Simulation summary

Within r2SCAN+rVV10, Ba<sub>5</sub>Ga<sub>6</sub>O<sub>14</sub> (space group Cmc2<sub>1</sub>) is found to have a calculated band gap of 3.50 eV.
LiN<sub>2</sub>P (space group I-42d) was studied in HSE06, where its calculated band gap equals 5.14 eV.
Within HSE06, Mg<sub>2</sub>S<sub>3</sub>Zn (space group Cmc2<sub>1</sub>) is found to have a calculated band gap of 4.23 eV.
AsLiO<sub>4</sub>Sr (space group Pna2<sub>1</sub>) was studied in r2SCAN, where its calculated band gap equals 4.90 eV.
Within HSE06, CaW3O9 (space group Cmcm) is found to have a calculated band gap of 0.00 eV.
Within HSE06, CaN<sub>2</sub>Zr (space group I4<sub>1</sub>/amd) is found to have a calculated band gap of 0.94 eV.
In experiments on Cu2O (Pn-3m), the band gap is 2.17 eV (300 K, direct). Within HSE06, cuprite (cuprous oxide) is found to have a calculated band gap of 2.03 eV.
ordered ZnSe<sub>0.5</sub>S<sub>0.5</sub> (space group R3m) was studied in HSE06, where its calculated band gap equals 2.62 eV.